First-principles data

r2SCAN, harmonic run on PdPtBe4 in Pmn21, element: Be finished: root-mean-square displacement of Be along one axis at 298 K by r2SCAN = 0.086 Å